First-principles data

1. LaY4 (R-3m), neutral La vacancy, 35-atom cell: DFT (PBEsol) mean density of states in a window of roughly ±0.4 eV centred on E<sub>F</sub> 1.544 states/eV per atom
2. BaCuO<sub>2</sub> (barium cuprate) (P3<sub>1</sub>21): r2SCAN+D3(BJ)-ATM mean density of states in a window of roughly ±0.4 eV centred on E<sub>F</sub> 0.520 states/eV per atom
3. Nb<sub>2</sub>Cr (I4/mmm), neutral V<sub>Cr</sub>, 27 atoms per supercell: HSEsol mean density of states in a window of roughly ±0.4 eV centred on E<sub>F</sub> 0.708 states/eV per atom
4. Ba<sub>2</sub>LaHfO<sub>6</sub> (C2/m): DFT (r2SCAN) mean density of states in a window of roughly ±0.4 eV centred on E<sub>F</sub> 0.892 states/eV per atom
5. W<sub>3</sub>FeB<sub>3</sub> (Cmcm), Mo<sub>W</sub> (15-fold site), on 1 of 18 sublattice sites: vdW-DF2 mean density of states in a window of roughly ±0.4 eV centred on E<sub>F</sub> 0.525 states/eV per atom
6. ordered Ba<sub>0.5</sub>Ca<sub>0.5</sub>Au<sub>5</sub> (Pmmm), neutral Au<sub>i</sub>, 24 atoms per supercell: DFT (PBEsol) mean density of states in a window of roughly ±0.4 eV centred on E<sub>F</sub> 0.346 states/eV per atom
7. Pt<sub>2</sub>Pd<sub>5</sub>Al (Pbam), neutral N<sub>i</sub>, 32 atoms per supercell: r2SCAN+SOC mean density of states in a window of roughly ±0.4 eV centred on E<sub>F</sub> 0.833 states/eV per atom
8. L12 FePt<sub>3</sub> (Pm-3m): DFT (PBEsol) (remark: not the ground state) mean density of states in a window of roughly ±0.4 eV centred on E<sub>F</sub> 1.105 states/eV per atom, spin polarization near the Fermi level -40.59 %, largest local spin magnetic moment μ<sub>spin</sub> 3.216 μB; vs observed: ordered moment 3.3 μB (Cu3Au type, for Fe, 0 K, saturation moment)
9. L10 titanium monoaluminide, Mo<sub>Ti</sub>, on 1 of 16 sublattice sites: mTASK mean density of states in a window of roughly ±0.4 eV centred on E<sub>F</sub> 0.693 states/eV per atom
10. ZrV3Mo2N6 (P3m1), neutral Zr vacancy, 48-atom cell: TM mean density of states in a window of roughly ±0.4 eV centred on E<sub>F</sub> 0.551 states/eV per atom
11. WAl<sub>4</sub> (Cm), In<sub>Al</sub> (site 2 of 7), on 1 of 24 sublattice sites: hybrid DFT (HSE06) mean density of states in a window of roughly ±0.4 eV centred on E<sub>F</sub> 0.252 states/eV per atom
12. NbWMoSe6 (Cm), As substituting for Se (site 3 of 6), 1 in 18: GFN1-xTB (tight binding) mean density of states in a window of roughly ±0.4 eV centred on E<sub>F</sub> 0.589 states/eV per atom
13. CaMg<sub>5</sub>Cu<sub>2</sub> (Immm): HSEsol mean density of states in a window of roughly ±0.4 eV centred on E<sub>F</sub> 0.403 states/eV per atom
14. Ba<sub>6</sub>IrPt<sub>2</sub> (R-3), Ca<sub>Ba</sub>, on 1 of 24 sublattice sites: vdW-DF-C09 mean density of states in a window of roughly ±0.4 eV centred on E<sub>F</sub> 0.600 states/eV per atom
15. ordered W<sub>0.25</sub>Mo<sub>0.75</sub> (P2/m): DFT (r2SCAN) mean density of states in a window of roughly ±0.4 eV centred on E<sub>F</sub> 0.570 states/eV per atom
16. La2Au4AgGe3 (P-4m2), neutral Ge vacancy (5-fold site), 30-atom cell: hybrid DFT (HSE06) mean density of states in a window of roughly ±0.4 eV centred on E<sub>F</sub> 0.359 states/eV per atom